Calculated properties

Formula & Space group & System & Functional & Remark & Result \\
\hline
NbTe$_{4}$ & C2/c & point defect Sn$_{Nb}$, 1 out of 6 & SevenNet-l3i5 (machine-learned potential) & - & energy of substitution 1.6 eV \\
Pd20Te7 & R-3 & Bi substituting for Pd (site 3 of 4), 1 in 20 & DFT-r2SCAN & - & energy of substitution 0.8 eV \\
SrNi$_{2}$Ga$_{9}$ & P6/mmm & point defect Pb$_{Ga}$ (2-fold site), 1 out of 18 & DFT-r2SCAN & - & c-axis lattice parameter 3.955 Å; relative change in mean atomic volume 4.812 % \\
La$_{4}$GeSb & - & (001) film, slab thickness of about 9 Å, indexed in the ordered cell, Sb atoms nearest the surface replaced with As & DFT-HSE06 & - & workfunction 3.2 eV \\
Tl$_{2}$ZrSe$_{3}$ & P2$_{1}$/m & neutral point defect V$_{Se}$ (3-fold site), 24-atom cell, chemical potentials of the pure elements & DFT-r2SCAN & - & formation energy 3.5 eV \\
BiRhBr$_{6}$ & C2 & sheet, 1L & TM & - & electron effective mass 3.19 m_e \\
LaCoNiGa5 & Imm2 & - & SOGGA & - & atomic volume 16 Å³ per atom \\
ordered BiSbS$_{1.5}$Se$_{1.5}$ & - & neutral point defect S$_{Bi}$ (3-fold site) in a sheet, 30-site supercell & DFT-PBEsol & doubtful: it relaxed to a cell whose proportions differ from the given one's by over 8% & total spin magnetic moment of the cell 1 μ_B; maximum atom-resolved spin moment 0.187 μ_B \\
TaNi5 & Cmmm & (100) surface, 9.0 Å film & DFT-PBEsol & - & workfunction 4.7 eV \\
Ag$_{3}$AsS$_{4}$ & I$\bar{4}$2m & point defect Se$_{S}$, 1 out of 32 & DFT-PBEsol & - & energy of substitution 0.2 eV \\
CdSe & Fm-3m & - & PBEsol+U+SOC & - & density of electronic states g(E) within roughly 0.4 eV on either side of the Fermi level 0.338 states/eV per atom \\
Y$_{3}$CoNi$_{2}$ & P4/mmm & neutral point defect Co$_{Y}$ (next to 8 Ni), 24-site supercell & DFT-r2SCAN & - & density of electronic states g(E) within roughly 0.4 eV on either side of the Fermi level 0.610 states/eV per atom \\